According to PBE0-D3(BJ)/SMD//B3LYP-D4, Si–N bond cleavage in SiF3-NHBH2 (a cluster model of SiBN) by HF2⁻ in aqueous solution (extra explicit waters: 3, etchant: 1 M, mechanism: associative) (remark: this method missed its lab check; no saddle was found, so a constrained structure stands in for it) has a ΔG‡(TS1) vs. separated reactants (Si–F formation, 25 °C) of 27.3 kJ/mol.

At the PBEsol level, As-doped wurtzite Al0.67Sc0.33N (8.33% anion substitution) (fully relaxed, single Al32Sc16N44As4 SQS) shows a static dielectric constant perpendicular to c at fixed strain of 11.62 and a static k value along c at fixed strain of 15.16.

According to HSE06, H_O in ferroelectric orthorhombic hafnia (substitutional site 4a, first coordination shell 4 × Hf and 3 × O, average site-to-neighbour distance 2.33 Å) (remark: this charge state isn't settled) has a nearest-neighbor H-Hf distance (charge state -4) of 1.94 angstrom and a H off-site displacement, q = -4 of 1.51 angstrom.

At the HSE06-D3(BJ)//r2SCAN+rVV10 with a ωB97M-V cluster correction level, the etch step (*O)2SiF2 + Cl(g) → (*O)SiClF2 + *O• (Cl• breaking the Si-O back bond, from the Si side) on amorphous SiO2 (4.1 F nm⁻²) (Si site, starting bonds (Å): F 1.56, F 1.58, O 1.60, O 1.61, cell 1.45 nm²) (remark: not checked against measurements; one patch of a glass that a learned potential made; one site of one small amorphous model; the surface is metastable, as it has a lower form; without the halogen atom's spin-orbit coupling) shows an adsorption energy before reaction (negative if bound) of -0.18 eV and an energy of the product relative to the separated reactants of 1.27 eV.